DFT (PBEsol) gives Co1 Sn1 V2 (space group Immm, orthorhombic) (using the V2CoGa cell parameters) a density of states N(E) averaged over approximately EF ± 0.2 eV of 0.747 states/eV per atom and a Fermi-surface average of vF of 3.085 10⁵ m/s.

r2SCAN meta-GGA predicts that Ti2Co3NiSiGe3 (space group P1) has a density of states N(E) averaged over approximately EF ± 0.2 eV of 0.699 states/eV per atom.